Calculated properties

## C-on-Si substitution near the SiO2/4H-SiC interface in polar-face model 3, Si-face (0001) 4H-SiC/a-SiO2 interface 1, site 1.7 Å into the SiO2, bonded to 4 O
HSE06 hybrid DFT results
remark: one site in one model
net spin moment (charge state 0): 0.00 μB
length of the C atom's shortest bond, to O (charge state 0): 1.361 Å
intrinsic atomic orbital (IAO) charge of the C atom (charge state 0): 0.79 e